Calculations on a Zn atom (bonded to 4 O at 1.96 to 2.09 Å) in a-Ga-Zn-O (cation ratio Ga:Zn = 1:1) (defect-free, quenched sample 4) with LAK on r2SCAN geometries (remark: such values missed their lab check; a learned potential made the glass) yield a quadrupole coupling C_Q of ⁶⁷Zn of 12.9 MHz.
Calculations on the reaction Si3H8* → SiH3SiH2SiH2* + H* on Si-terminated PtSi(011) (axes b < a < c) precovered with 3.8 CH2CHCH2 per nm² (1.58 nm² cell) with harmonic transition-state theory on rev-vdW-DF2 (remark: this method missed its lab check on clean surfaces' barriers; the saddle has no imaginary mode on a rigid slab) yield a log10 of the forward rate constant in s⁻¹ (200 °C) of 3.6, a log10 of the forward rate constant in s⁻¹ (300 °C) of 4.9, a log10 of the forward rate constant in s⁻¹ (400 °C) of 5.7, a log10 of the backward rate constant in s⁻¹ (300 °C, per site at unit coverages) of 1.6 and a log10 of the reaction probability per collision from the gas (300 °C, if the layer doesn't block it) of -7.9.
Calculations on the reaction N2O* → N2* + O* on Ru(0001) precovered with 2.9 PF3 per nm² (1.02 nm² cell) with RPBE//rev-vdW-DF2 yield an activation barrier from the adsorbed reactant of 0.01 eV, a reverse activation barrier from the separately adsorbed products of 3.21 eV, an energy of the transition state relative to the gas-phase reactant of 0.11 eV and an energy of the transition state less that on the clean surface, both relative to the gas of 0.23 eV.
Calculations on the etch step (*NH)2(*O)Si(OH) + H2O(g) → (*NH)2Si(OH)2 + *OH (H2O breaking the Si-O back bond) on amorphous Si2N2O with 1.7 NH2, 3.4 OH and 3.4 NH per nm² (at the Si that starts bonded to O at 1.62, O at 1.66, N at 1.70 and N at 1.73 Å, whose 1.66 Å bond breaks, 1.18 nm² cell) with r2SCAN+rVV10 (remark: one patch of a glass that a learned potential made; one site of one small amorphous model; the surface is metastable, as it has a lower form) yield a highest occupied level of the slab (before the step, relative to vacuum) of -5.58 eV, a lowest unoccupied level of the slab (before the step, relative to vacuum) of -1.14 eV, a change in the cell's outward dipole (at the transition state, from the surface before the step) of 0.03 e Å and a Hirshfeld charge of the reacting Si atom (at the transition state) of 0.51 e.